formula	system	functional	remark	ΔE_seg for the most stable segregation site, bulk Ru substitutional reference (negative = attractive) [eV]
V-doped Σ7 (21-30)[0001] symmetric tilt grain boundary of hcp Ru	0.61 nm² per solute atom	RPBE	the same calculation in r2SCAN missed its lab check	-0.41